Task: estimate the RPBE on r2SCAN geometries result for vacancy-mediated ruthenium diffusion in niobium trialuminide (NbAl₃) in I4/mmm (starting from Ru on Al's site and a vacancy of Al, whose lowest pair has Ru moved to Nb's site) (remark: not checked against measurements; a lower resting form in this method isn't counted; the host rearranges differently round the pair and the lone vacancy).
Answer: impurity–vacancy binding energy (positive if attractive) -0.16 eV

Task: estimate the optB86b-vdW on r2SCAN geometries result for vacancy-mediated molybdenum diffusion in AlIr in Pm3̄m (on Al's site, paired with a vacancy of Al) (remark: not checked against measurements).
Answer: impurity–vacancy binding energy (positive if attractive) 0.08 eV

Task: estimate the optB86b-vdW on r2SCAN geometries result for vacancy-mediated rhenium diffusion in tungsten disilicide (WSi₂) in I4/mmm (on W's site, paired with a vacancy of W) (remark: not checked against measurements; may not be converged with the cell's size; a structure wasn't relaxed in its final electronic state).
Answer: impurity–vacancy binding energy (positive if attractive) 0.13 eV

Task: estimate the optB86b-vdW on r2SCAN geometries result for vacancy-mediated gold diffusion in zirconium diboride (ZrB₂) in P6/mmm (on Zr's site, paired with a vacancy of Zr) (remark: not checked against measurements; may not be converged with the cell's size).
Answer: impurity–vacancy binding energy (positive if attractive) 0.55 eV

Q: What does optB86b-vdW on r2SCAN geometries give for vacancy-mediated molybdenum diffusion in rhodium aluminide (RhAl) in Pm3̄m (on Al's site, paired with a vacancy of Al) (remark: not checked against measurements)?
A: The impurity–vacancy binding energy (positive if attractive) is 0.07 eV.

Task: estimate the r2SCAN result for Fe migration by the vacancy mechanism in TaN in P-6m2 (on Ta's site, paired with a vacancy of Ta) (remark: not checked against measurements).
Answer: impurity–vacancy binding energy (positive if attractive) 0.41 eV

Q: What does PBEsol on r2SCAN geometries give for vacancy-mediated cadmium diffusion in purple plague (AuAl₂) in Fm3̄m (on Al's site, paired with a vacancy of Al) (remark: not checked against measurements)?
A: The impurity–vacancy binding energy (positive if attractive) is 0.05 eV.

Task: estimate the r2SCAN result for vacancy-mediated germanium diffusion in zirconium disilicide (ZrSi₂) in Cmcm (on Si's site, paired with a vacancy of Si, axes c < a < b) (remark: not checked against measurements).
Answer: impurity–vacancy binding energy (positive if attractive) 0.10 eV